Formula & Space group & Method & Bulk modulus [GPa] \\
\hline
Rb2V3O8 & P4bm & r2SCAN+U & 42 \\
La8RhIn2 & C2/m & r2SCAN & 42 \\